DFT results

compound	symmetry	case	method	remark	result
Ba3SrNb2O9	P-3m1	-	SG4	-	lowest zone-centre optic mode frequency (negative when imaginary) -104.2 cm⁻¹
TiZr4	I4/m	-	PET-OMat-S (machine-learned potential)	-	lowest zone-centre optic mode frequency (negative when imaginary) 88.18 cm⁻¹
ordered Mg0.25Cd0.75Te	Amm2	-	DFT (r2SCAN)	-	lowest zone-centre optic mode frequency (negative when imaginary) 29.30 cm⁻¹; orientation-averaged phonon thermal conductivity at 300 K 4.852 W m⁻¹ K⁻¹; κ_l,avg (300 K, no isotope scattering) 4.936 W m⁻¹ K⁻¹
In2SiO	I-42d	-	hybrid DFT (HSE06)	-	lowest zone-centre optic mode frequency (negative when imaginary) 64.14 cm⁻¹
ordered PbSnSe0.5Te1.5	R3m	under biaxial strain of +0.5% in the (0001) plane	MACE-MPA-0 (machine-learned potential)	-	lowest zone-centre optic mode frequency (negative when imaginary) 22.91 cm⁻¹
Mg2SrH6	P-31m	-	DFT (PBEsol)	-	lowest zone-centre optic mode frequency (negative when imaginary) 64.35 cm⁻¹; average electronic part of the relative permittivity 3.796; static refractive index n(0) averaged over directions 1.948; double refraction (n_e − n_o) -0.052
2H-VTe2	P63/mmc	-	DFT-LDA	-	lowest zone-centre optic mode frequency (negative when imaginary) 23.79 cm⁻¹
SnPb3SeTe3	P4/mmm	-	GFN1-xTB (tight binding)	-	lowest zone-centre optic mode frequency (negative when imaginary) -70.61 cm⁻¹
Ag4PdCa	F-43m	-	DFT (PBEsol)	-	lowest zone-centre optic mode frequency (negative when imaginary) 36.19 cm⁻¹; electron-phonon coupling strength λ 0.292; mean free path of electrons at 300 K 12.58 nm
CdRbSbBr3Cl3	P1	-	DFT (r2SCAN)	-	lowest zone-centre optic mode frequency (negative when imaginary) 25.30 cm⁻¹
ordered Ga0.2Al0.8N	I4/m	uniaxial [001] strain of +1.5%	DFT (r2SCAN)	-	lowest zone-centre optic mode frequency (negative when imaginary) 257.5 cm⁻¹; orientation-averaged phonon thermal conductivity at 300 K 26.49 W m⁻¹ K⁻¹; lattice thermal conductivity κ_⊥ (normal to c) at 300 K 27.31 W m⁻¹ K⁻¹; lattice thermal conductivity parallel to c (300 K) 24.86 W m⁻¹ K⁻¹; κ_l,avg (300 K, no isotope scattering) 26.66 W m⁻¹ K⁻¹
VBa2O4	I4/mmm	under biaxial strain of +3% in the (100) plane	MACE-MPA-0 (machine-learned potential)	-	lowest zone-centre optic mode frequency (negative when imaginary) 60.42 cm⁻¹
VNa3H6	R-3	-	hybrid DFT (HSE06)	doubtful: the run may have ended in a false, metastable or unconverged electronic or spin state	lowest zone-centre optic mode frequency (negative when imaginary) -1388 cm⁻¹
Ba2Au2CoO2Se2	I4/mmm	-	DFT (r2SCAN)	doubtful	lowest zone-centre optic mode frequency (negative when imaginary) -61.73 cm⁻¹
ordered In0.75Ga0.25Sb	P-4m2	-	PET-OMAD-S (machine-learned potential)	-	lowest zone-centre optic mode frequency (negative when imaginary) 38.51 cm⁻¹
Ga2AuPt3Mg4	C2	-	DFT (PBEsol)	-	lowest zone-centre optic mode frequency (negative when imaginary) 49.94 cm⁻¹